DFT results

Crystal, Space group, Case, Method, Remark, Q_eff (E_f + E_m) for diffusion via Os vacancies at 300 °C [eV], Q_eff (E_f + E_m) for diffusion via Si vacancies at 300 °C [eV], "Q_eff (300 °C, Si antisite-vacancy pair, formation + migration) [eV]", "E_a = E_f + E_m for diffusion by the Si interstitial mechanism at 300 °C, effective value [eV]"
OsSi, Pm-3m, Si-rich by 0.2 at.%, RPBE + dilute-defect thermodynamics, the same calculation in r2SCAN missed its lab check on diffusion in compounds, 4.17, 3.81, 3.20, 5.14